First-principles data

When a vacuum-separated HfO$_2$ (110) slab containing 6 cation planes and constructed from the tetragonal structure (space group P42/nmc) (atomic oxygen chemisorbed as peroxide, 2 per side in each 26 Å² surface cell, axes of the 3.6 × 3.6 × 5.2 Å cell) is calculated with one-shot HSE06 on r2SCAN+rVV10 orbitals and geometries (remark: not checked against measurements; the k-mesh can miss a band edge), the E$_{vac}$ − E$_{VBM}$ averaged over both surfaces is 8.11 eV, the mean electron affinity of the two faces is 3.08 eV and the calculated band-gap energy (counting any surface states) is 5.0 eV.